Computed values

r2SCAN predicts that the hcp Ru(0001) / L12 Zr3Al(111) junction (lower crystal first, 16:3 ratio of surface cells, max. strain 0.4%, 30° between close-packed directions of adjacent crystals) (remark: an idealized interface) has a d$_{int}$ between the lower Ru and the upper Zr$_{3}$Al of 2.32 Å, a minimum Ru–Al distance across the lower Ru/upper Zr$_{3}$Al interface of 2.52 Å and a minimum Ru–Zr distance across the lower Ru/upper Zr$_{3}$Al interface of 2.52 Å.

r2SCAN gives a slab of N-terminated rocksalt TaN(111) (7 atomic layers) sandwiched between two C11b MoSi$_{2}$(110) electrodes (stack listed bottom to top, 3:7:3 surface unit cells, maximum strain 3.3%, twist between close-packed rows of successive crystals 19° then 19°) (remark: an idealized interface; a layer is distorted or partly rebuilt) a MoSi$_{2}$/TaN interfacial spacing (MoSi$_{2}$ underneath) of 2.95 Å, a shortest Si–N interatomic distance at the lower MoSi$_{2}$/TaN interface of 2.58 Å and a shortest Mo–N interatomic distance at the lower MoSi$_{2}$/TaN interface of 3.46 Å.